First-principles data

* amorphous InGaZnO_x (In/Ga/Zn molar ratio 1/3/6), O atom (of a hydroxyl; neighbours Ga at 1.93 Å (which has 5 O), Zn at 1.93 Å (4 O); H at 0.966 Å; 0.97 Å from the defect) at interstitial H (charge -1; as a hydroxyl; nearest metals Zn at 2.4 Å, Ga at 2.4 Å, Zn at 2.6 Å, Ga at 2.9 Å and Zn at 3.2 Å): LAK ΔSCF on r2SCAN geometries (remark: a learned potential made the glass; it may ionize in a larger cell; metals trap two of the electrons, and in HSE06 such forms are almost never as stable as charge +1; without the cell's charged background, about 0.2 eV higher per unit of positive charge) ΔE$_B$(O 1s) with respect to the pristine-film O average 1.40 eV